{"compound": "Ba₂Pd₆SiP", "space_group": "R3̄m, #166", "system": "neutral P self-interstitial, 30-atom supercell, elemental reference states", "method": "r2SCAN+SOC", "remark": "doubtful: it includes the strain energy of another functional's geometry", "formation energy [eV]": 0.42}
{"compound": "Ba₃CaFe₂O₉", "space_group": "P3̄m1, #164", "system": "neutral Ca antisite on the Ba site (site 1 of 2), 30-atom supercell, elemental reference states", "method": "r2SCAN-L", "remark": "doubtful: it includes the strain energy of another functional's geometry", "formation energy [eV]": 0.54}
{"compound": "ordered Sn₀.₂₅Ge₀.₇₅O₂", "space_group": "P2/m, #10", "system": "neutral O vacancy (site 3 of 4), 48-atom supercell, elemental reference states", "method": "SevenNet-0 (machine-learned potential)", "remark": "doubtful", "formation energy [eV]": 4.13}
{"compound": "Ti₂Pd₂Au₂InAl", "space_group": "P4̄m2, #115", "system": "neutral Al vacancy, 32-atom supercell, elemental reference states", "method": "PBEsol", "formation energy [eV]": 2.34}
{"compound": "LaScO3", "space_group": "P-6m2", "system": "neutral Sc-on-La antisite, 45-atom cell, from the pure elements", "method": "HSE06", "remark": "doubtful: it includes the strain energy of another functional's geometry", "formation energy [eV]": -0.32}
{"compound": "LaScZn₄", "space_group": "F4̄3m, #216", "system": "neutral Zn antisite on the Sc site, 24-atom supercell, elemental reference states", "method": "HSE06", "remark": "doubtful: it includes the strain energy of another functional's geometry", "formation energy [eV]": 0.77}
{"compound": "InGa₅As₃Sb₃", "space_group": "Pmm2, #25", "system": "neutral As vacancy (site 3 of 3), 24-atom supercell, elemental reference states", "method": "PET-OMat-S+D3(BJ) (machine-learned potential)", "formation energy [eV]": 2.66}
{"compound": "Sn₂PtSe₆", "space_group": "P3̄1m, #162", "system": "neutral Se antisite on the Sn site, 27-atom supercell, elemental reference states", "method": "HSE06", "remark": "doubtful: it includes the strain energy of another functional's geometry", "formation energy [eV]": 2.22}
{"compound": "Ga6AlAs4Sb3", "space_group": "Cm", "system": "neutral Al-on-Sb antisite (site 2 of 3), 42-atom cell, from the pure elements", "method": "vdW-DF3-opt2", "remark": "doubtful: it includes the strain energy of another functional's geometry", "formation energy [eV]": 0.96}
{"compound": "Ta₂Nb₂Mn", "space_group": "I4/mmm, #139", "system": "neutral Ta vacancy, 25-atom supercell, elemental reference states", "method": "optB86b-vdW", "remark": "doubtful: it includes the strain energy of another functional's geometry", "formation energy [eV]": 4.10}
{"compound": "Sn₃S₄Se₂", "system": "neutral Se antisite on the Sn site (next to 5 S and 1 Se) in a sheet, 27-atom supercell, elemental reference states", "method": "r2SCAN", "formation energy [eV]": 2.51}
{"compound": "CdSnO₂", "space_group": "Pm, #6", "system": "neutral O vacancy (site 6 of 6), 24-atom supercell, elemental reference states", "method": "HSE06", "remark": "doubtful: it includes the strain energy of another functional's geometry", "formation energy [eV]": 2.83}
{"compound": "Sr₃MgAl₈", "space_group": "R3m, #160", "system": "neutral Mg vacancy, 48-atom supercell, elemental reference states", "method": "LDA", "remark": "doubtful: it includes the strain energy of another functional's geometry", "formation energy [eV]": 0.77}
{"compound": "Ba₃Ti₂PbO₉", "space_group": "Amm2, #38", "system": "neutral Ba vacancy (site 1 of 2), 30-atom supercell, elemental reference states", "method": "PBEsol", "formation energy [eV]": 8.99}
{"compound": "TaV₂Si₆", "space_group": "C222, #21", "system": "neutral vanadium vacancy, 36-atom supercell, elemental reference states", "method": "optB88-vdW", "remark": "doubtful: it includes the strain energy of another functional's geometry", "formation energy [eV]": 2.92}
{"compound": "calcium carbonate", "space_group": "P1̄, #2", "system": "neutral Ca vacancy, 30-atom supercell, elemental reference states", "method": "r2SCAN", "formation energy [eV]": 10.49}
{"compound": "NaHSe", "space_group": "Ama2", "system": "neutral Se vacancy, 24-atom cell, from the pure elements", "method": "LDA", "remark": "doubtful: it includes the strain energy of another functional's geometry", "formation energy [eV]": 2.11}
{"compound": "LuSi₂NbO₈", "space_group": "I4̄, #82", "system": "neutral Si vacancy (site 2 of 2), 48-atom supercell, elemental reference states", "method": "r2SCAN", "formation energy [eV]": 13.94}
{"compound": "ordered Zr₀.₅Ti₀.₅Pd₇", "space_group": "P4/mmm, #123", "system": "neutral Pd vacancy (site 4 of 5), 32-atom supercell, elemental reference states", "method": "optB88-vdW", "remark": "doubtful: it includes the strain energy of another functional's geometry", "formation energy [eV]": 1.31}
{"compound": "WPd₅Cu₄", "space_group": "P4/mmm, #123", "system": "neutral W antisite on the Cu site (site 1 of 2), 40-atom supercell, elemental reference states", "method": "r2SCAN+SOC", "remark": "doubtful: it includes the strain energy of another functional's geometry", "formation energy [eV]": 0.91}
{"compound": "Y₂Ir₄CuP₃", "space_group": "P4̄m2, #115", "system": "neutral P vacancy (4-fold site), 40-atom supercell, elemental reference states", "method": "r2SCAN", "formation energy [eV]": 3.00}
{"compound": "LaRh2P2", "space_group": "P4/nmm", "system": "neutral La vacancy, 40-atom cell, from the pure elements", "method": "PBEsol", "remark": "doubtful: it relaxed to a cell whose proportions differ from the given one's by over 8%", "formation energy [eV]": 5.12}
{"compound": "Ti₃Cr₂Si₃", "space_group": "P6₃/mcm, #193", "system": "neutral H in an interstitial position, 32-atom supercell, elemental reference states", "method": "HSE06", "remark": "doubtful: it includes the strain energy of another functional's geometry", "formation energy [eV]": -0.51}
{"compound": "ScRhNiZn", "space_group": "F4̄3m, #216", "system": "neutral Rh antisite on the Sc site, 32-atom supercell, elemental reference states", "method": "LDA", "remark": "doubtful: it includes the strain energy of another functional's geometry", "formation energy [eV]": 2.41}